Calculated properties

zirconium germanide (Zr₅Ge₃) (I4/mcm, no. 140) by r²SCAN → average interband contribution to Im(ε) in the 800–2500 nm range 32
ordered Hf₀.₇₅Zr₀.₂₅ (P6₃/mmc, no. 194) by r²SCAN → average interband contribution to Im(ε) in the 800–2500 nm range 33
Ba-Pt-Cu compound Ba₂Pt₅Cu₅ (Pmmm, no. 47) by r²SCAN → average interband contribution to Im(ε) in the 800–2500 nm range 18
Ti4CrCo3 (P4/mmm) by r²SCAN → average interband contribution to Im(ε) in the 800–2500 nm range 28
La2MgCu2 (P4/mbm) by r²SCAN → average interband contribution to Im(ε) in the 800–2500 nm range 44
YMo₂Ge₂C (P4/mmm, no. 123) by r²SCAN → average interband contribution to Im(ε) in the 800–2500 nm range 28
copper indium selenide (CuIn₂Se₄) (I-4, no. 82) by r²SCAN+rVV10 → average interband contribution to Im(ε) in the 800–2500 nm range 5.1
HfTiBiP (P-3m1) by r²SCAN → average interband contribution to Im(ε) in the 800–2500 nm range 36
Ba-Ag-Ga compound Ba₆Ag₅Ga (Immm, no. 71) by r²SCAN → average interband contribution to Im(ε) in the 800–2500 nm range 23
platinum telluride (PtTe) (R-3m, no. 166) by r²SCAN+rVV10 → average interband contribution to Im(ε) in the 800–2500 nm range 19
Nb₄Ge₂C (Pbam, no. 55) by r²SCAN → average interband contribution to Im(ε) in the 800–2500 nm range 30
Mo-Pd-Pt compound Mo₂Pd₅Pt₅ (C2/m, no. 12) by r²SCAN → average interband contribution to Im(ε) in the 800–2500 nm range 80
HfZr2TiN (P4/mmm) by r²SCAN → average interband contribution to Im(ε) in the 800–2500 nm range 30
CuSbAsTe (R-3m) by r²SCAN+rVV10 → average interband contribution to Im(ε) in the 800–2500 nm range 17
lanthanum palladium zinc silicide (La₂Pd₃ZnSi₄) (P-4m2, no. 115) by r²SCAN → average interband contribution to Im(ε) in the 800–2500 nm range 25
Nb-Mn-Co compound Nb₂MnCo₉ (P4/mmm, no. 123) by r²SCAN → average interband contribution to Im(ε) in the 800–2500 nm range 50
scandium bismuth oxide (Sc₂BiO) (P4/nmm, no. 129) by r²SCAN → average interband contribution to Im(ε) in the 800–2500 nm range 14
strontium calcium tin nitride (Sr₃Ca₄Sn₃N₂) (Cmmm, no. 65) by r²SCAN → average interband contribution to Im(ε) in the 800–2500 nm range 7.8
Zr₃NiIrAuZn₃ (P-6, no. 174) by r²SCAN → average interband contribution to Im(ε) in the 800–2500 nm range 36
Pd-Cu-Al compound Pd₄Cu₃Al (I4/mmm, no. 139) by r²SCAN → average interband contribution to Im(ε) in the 800–2500 nm range 35
Lu-Tc compound LuTc₂ (P6₃/mmc, no. 194) by r²SCAN → average interband contribution to Im(ε) in the 800–2500 nm range 62
Sr-Ti-Nb-Ir compound SrTiNbIr₂ (I-4m2, no. 119) by r²SCAN → average interband contribution to Im(ε) in the 800–2500 nm range 27
silver gold antimonide (Ag₆Au₂Sb) (Immm, no. 71) by r²SCAN → average interband contribution to Im(ε) in the 800–2500 nm range 51
LaSnBi (Cmcm) by r²SCAN+rVV10 → average interband contribution to Im(ε) in the 800–2500 nm range 27